Simulation summary

the gas-phase reaction Hf(OH)(OMe)3 → Hf(OH)(OMe)2 + OMe
functional: PBE0-D3(BJ)
d(Hf-O) to the leaving ligand in the reactant: 1.913 Å
total Wiberg-Mayer bond order to the dissociating ligand: 0.97
compliance-based force constant of the bond that breaks: 408 N/m
net charge on the dissociating ligand in the undissociated reactant from Bader analysis: -0.67 e
De to unrelaxed fragments: 505 kJ/mol

gas-phase reaction HfCl3(OCH2CF3) → HfCl3 + OCH2CF3
functional: PBE0-D3(BJ)
d(Hf-O) to the leaving ligand in the reactant: 1.878 Å
total Wiberg-Mayer bond order to the dissociating ligand: 1.08
compliance-based force constant of the bond that breaks: 456 N/m
net charge on the dissociating ligand in the undissociated reactant from Bader analysis: -0.61 e
De to unrelaxed fragments: 533 kJ/mol